{"formula": "NaAuS2 (sodium gold sulfide)", "sg": "P4/mbm", "xc": "DFT (r2SCAN)", "net spin moment [μB/atom]": 0.0}